Computed values

- Pb-doped 3C-SiC (F-43m) with 3.12% of the C sites substituted (1.5×10²¹ cm⁻³), periodically repeated neutral dopants, lattice constants fixed at the undoped r2SCAN values, no SOC: r2SCAN meta-GGA (remark: not checked against measurements; the valence band edge is ill-defined) calculated second-lowest gap impurity band, mean position relative to the valence band maximum 0.99 eV, calculated lowest energy of the second-lowest impurity band in the forbidden gap, measured from the valence-band maximum 0.85 eV, calculated top of the second-lowest impurity-state band lying in the gap relative to the valence band maximum 1.21 eV, filled fraction of the second-lowest in-gap dopant band 100 %, share on Pb of the second-lowest impurity band in the gap 31 %, share on Pb's neighbours of the second-lowest impurity band in the gap 20 %
- 4H-SiC (P63mc) with Tl on 6.25% of the C sites (3.0×10²¹ cm⁻³), periodic array of neutral dopants, site beside 4 Si (hexagonal), at the undoped r2SCAN lattice, site symmetry 3m, no spin-orbit coupling: r2SCAN meta-GGA (remark: not checked against measurements; the structure may be peculiar to so small a cell; another form is close in energy, and other methods may prefer it) calculated second-lowest gap impurity band, mean position relative to the valence band maximum 1.75 eV, calculated lowest energy of the second-lowest impurity band in the forbidden gap, measured from the valence-band maximum 1.36 eV, calculated top of the second-lowest impurity-state band lying in the gap relative to the valence band maximum 2.03 eV, filled fraction of the second-lowest in-gap dopant band 100 %, share on Tl of the second-lowest impurity band in the gap 31 %, share on Tl's neighbours of the second-lowest impurity band in the gap 25 %